Simulation summary

Within r2SCAN+rVV10, the etch step (*Ge)2GeF2 + Cl(g) → (*Ge)GeClF2 + *Ge• (Cl• breaking the Ge-Ge back bond; once the site has reacted with 1 F2) on Ge(100)-(2×1):F with one F on each dimer atom (cell area 1.28 nm²) (remark: its electronic state is in doubt) is found to have a new Ge–Cl bond length in the product of 2.12 angstrom.